Simulation summary

- GaSbSSe3 in P1: hybrid DFT (HSE06) (remark: without LO-TO splitting) top zone-centre optical mode 362 1/cm
- Cu2SnTe3 in Imm2, (001) biaxial strain, ε∥ = +1.6%, ε⊥ = 0: DFT (PBEsol) (remark: without LO-TO splitting) top zone-centre optical mode 174 1/cm